DFT results

vdW-DF3-opt2 predicts that the scandium tin nitride Sc6Sn2N (No. 225) has a DOS near EF (about ±0.2 eV) of 1.101 states/eV per atom.
GGA-PBEsol gives the (001) surface of BiRhO3 (Pnma) (5.3 Å film) an IP of 4.2 eV.